Simulation summary

DFT (r2SCAN) run on LiBaSn3 (I4mm) finished: net spin moment = 0.0 μ_B/atom